Computed values

MgAuGa (P6̄2m, hexagonal) / r²SCAN / per cent change in a-axis length for a unit-cell volume change of 1 per cent 0.16 / linear strain along c (%) per 1% increase in volume 0.68
delta′-Ti2N (I41/amd) / r²SCAN / per cent change in a-axis length for a unit-cell volume change of 1 per cent 0.29 / linear strain along c (%) per 1% increase in volume 0.43
NiAs-type MoN (P6₃/mmc, hexagonal) / r²SCAN / per cent change in a-axis length for a unit-cell volume change of 1 per cent 0.38 / linear strain along c (%) per 1% increase in volume 0.23
LaGe₃ (R3̄m, rhombohedral) / r²SCAN / per cent change in a-axis length for a unit-cell volume change of 1 per cent 0.30 / linear strain along c (%) per 1% increase in volume 0.40
D024 HfPt3 (P63/mmc) / r²SCAN / per cent change in a-axis length for a unit-cell volume change of 1 per cent 0.33 / linear strain along c (%) per 1% increase in volume 0.33
Ca₂BiO₂(AsO₄) (Cmc2₁, orthorhombic) / r²SCAN / per cent change in a-axis length for a unit-cell volume change of 1 per cent 0.31 / Δb/b (%) per 1% ΔV/V 0.59 / linear strain along c (%) per 1% increase in volume 0.09
Zr₄Al₃ (P6/mmm, hexagonal) / r²SCAN / per cent change in a-axis length for a unit-cell volume change of 1 per cent 0.33 / linear strain along c (%) per 1% increase in volume 0.34
Sr₃Hf₂O₇ (Ccce, orthorhombic) / r²SCAN / per cent change in a-axis length for a unit-cell volume change of 1 per cent 0.38 / Δb/b (%) per 1% ΔV/V 0.23 / linear strain along c (%) per 1% increase in volume 0.39
δ′-NbN (P63/mmc) / r²SCAN / per cent change in a-axis length for a unit-cell volume change of 1 per cent 0.33 / linear strain along c (%) per 1% increase in volume 0.33
AgCuHgSnS₄ (I4̄, tetragonal) / r²SCAN / per cent change in a-axis length for a unit-cell volume change of 1 per cent 0.30 / linear strain along c (%) per 1% increase in volume 0.39
NdMnO3 (Pnma) / r2SCAN+U / per cent change in a-axis length for a unit-cell volume change of 1 per cent 0.66 / Δb/b (%) per 1% ΔV/V 0.09 / linear strain along c (%) per 1% increase in volume 0.24
MgHg₃Te₄ (I4̄2m, tetragonal) / r2SCAN+rVV10 / per cent change in a-axis length for a unit-cell volume change of 1 per cent 0.34 / linear strain along c (%) per 1% increase in volume 0.33
Sr₂Cu₂O₅ (Pbam, orthorhombic) / r²SCAN / per cent change in a-axis length for a unit-cell volume change of 1 per cent 0.40 / Δb/b (%) per 1% ΔV/V 0.40 / linear strain along c (%) per 1% increase in volume 0.20
Cu₂AlBSe₄ (I4̄, tetragonal) / r²SCAN / per cent change in a-axis length for a unit-cell volume change of 1 per cent 0.36 / linear strain along c (%) per 1% increase in volume 0.29
AlSiP3 (Pnma) / r²SCAN / per cent change in a-axis length for a unit-cell volume change of 1 per cent 0.27 / Δb/b (%) per 1% ΔV/V 0.29 / linear strain along c (%) per 1% increase in volume 0.43
Nb₄CoNi (I422, tetragonal) / r²SCAN / per cent change in a-axis length for a unit-cell volume change of 1 per cent 0.34 / linear strain along c (%) per 1% increase in volume 0.33
pirquitasite (Ag₂ZnSnS₄) (I4̄, tetragonal) / r²SCAN / per cent change in a-axis length for a unit-cell volume change of 1 per cent 0.30 / linear strain along c (%) per 1% increase in volume 0.41
Ge₈Te₇Se (R3m, rhombohedral) / r2SCAN+rVV10 / per cent change in a-axis length for a unit-cell volume change of 1 per cent 0.15 / linear strain along c (%) per 1% increase in volume 0.69
Ba₂Al₂O₅ (Imma, orthorhombic) / r²SCAN / per cent change in a-axis length for a unit-cell volume change of 1 per cent 0.28 / Δb/b (%) per 1% ΔV/V 0.43 / linear strain along c (%) per 1% increase in volume 0.29
Ba2Mn3Sb2O2 (I4/mmm) / r²SCAN / per cent change in a-axis length for a unit-cell volume change of 1 per cent 0.23 / linear strain along c (%) per 1% increase in volume 0.54
SrGd₂O₄ (Pnma, orthorhombic) / r²SCAN / per cent change in a-axis length for a unit-cell volume change of 1 per cent 0.57 / Δb/b (%) per 1% ΔV/V 0.13 / linear strain along c (%) per 1% increase in volume 0.31
Sr₃CoIrO₆ (C2/c, monoclinic) / r2SCAN+U / per cent change in a-axis length for a unit-cell volume change of 1 per cent 0.35 / Δb/b (%) per 1% ΔV/V 0.35 / linear strain along c (%) per 1% increase in volume 0.30
Mg₂TeS (I4̄2d, tetragonal) / r2SCAN+rVV10 / per cent change in a-axis length for a unit-cell volume change of 1 per cent 0.34 / linear strain along c (%) per 1% increase in volume 0.32
Cd₄ZnTe₅ (R3m, rhombohedral) / r2SCAN+rVV10 / per cent change in a-axis length for a unit-cell volume change of 1 per cent 0.35 / linear strain along c (%) per 1% increase in volume 0.30
Mn2FeSbO6 (P21/c) / r2SCAN+U / per cent change in a-axis length for a unit-cell volume change of 1 per cent 0.34 / Δb/b (%) per 1% ΔV/V 0.25 / linear strain along c (%) per 1% increase in volume 0.39
PdP₂ (C2/c, monoclinic) / r²SCAN / per cent change in a-axis length for a unit-cell volume change of 1 per cent 0.60 / Δb/b (%) per 1% ΔV/V 0.14 / linear strain along c (%) per 1% increase in volume 0.17
InWO₂ (C2/m, monoclinic) / r2SCAN+U / per cent change in a-axis length for a unit-cell volume change of 1 per cent 0.62 / Δb/b (%) per 1% ΔV/V 0.28 / linear strain along c (%) per 1% increase in volume 0.17
In₆TeO₁₂ (R3̄, rhombohedral) / r²SCAN / per cent change in a-axis length for a unit-cell volume change of 1 per cent 0.34 / linear strain along c (%) per 1% increase in volume 0.32
C8H16Au2N8Zn (C2/m) / r2SCAN+rVV10 / per cent change in a-axis length for a unit-cell volume change of 1 per cent 0.02 / Δb/b (%) per 1% ΔV/V 0.23 / linear strain along c (%) per 1% increase in volume 0.32
CaV₄O₉ (P4/n, tetragonal) / r2SCAN+U / per cent change in a-axis length for a unit-cell volume change of 1 per cent 0.09 / linear strain along c (%) per 1% increase in volume 0.82
MgInF5 (C2/c) / r²SCAN / per cent change in a-axis length for a unit-cell volume change of 1 per cent 0.34 / Δb/b (%) per 1% ΔV/V 0.34 / linear strain along c (%) per 1% increase in volume 0.36
α-Zr (P63/mmc) / r²SCAN / per cent change in a-axis length for a unit-cell volume change of 1 per cent 0.35 / linear strain along c (%) per 1% increase in volume 0.30